Calculated properties

DFT (r2SCAN) predicts that RaCaSn [P4/nmm] has a magnetic moment of 0.00 μB per atom.
hybrid DFT (HSE06) gives tetragonal TaCuLi2Se4 [P-42m] a volume of 28.3 Å³ per atom.
r²SCAN+U predicts that monoclinic MoGa3O6 [P2_1/m] has a density of 5.93 g/cm³ and an energy above competing phases of 2 meV/atom.
DFT (r2SCAN) predicts that BaLaCu4O8 [Immm] has a formation energy of -1.61 eV per atom.
DFT (r2SCAN) predicts that V7Os5Be4 [P2] has a density of 11.41 g/cm³, a cohesive energy of 5.85 eV/atom and a states at Fermi level of 0.457 per eV per atom.
r²SCAN+U predicts that monoclinic CrO5S [C2/c] has a density of 3.39 g/cm³ and a states at Fermi level of 0.06 per eV per atom.
r²SCAN+U predicts that tetragonal AuCoCs2F6 [I4/mmm] (remark: the magnetic order is undecided) has a largest atomic moment of 2.51 μB, a magnetisation of 0.00 T and a lead of parallel spins over the best other order of -0.4 meV per magnetic atom.
hybrid DFT (HSE06) predicts that monoclinic HgSi2F6 [P2_1/c] has a calculated least direct gap of 4.91 eV.
DFT-PBE gives tetragonal CuIrPrGe2 [P4/nmm] a volume of 18.8 Å³ per atom.
DFT (r2SCAN) gives hexagonal SnMgY [P6_3/mmc] a volume of 25.0 Å³ per atom.
DFT-PBE predicts that TmNiSi [Pnma] has a bulk modulus of 119 GPa.
r²SCAN+rVV10 gives tetragonal Fe2BiAgO5 [P4/mmm] a magnetic moment of 0.00 μB per atom.